Calculated properties

When CdHg3S4 (Pm-3m, cubic) is calculated with r2SCAN+rVV10 (remark: doubtful: the cell and its end members may not have kept one structure), the energy of mixing from CdS and HgS in the Fm-3m structure is 5.162 meV/atom.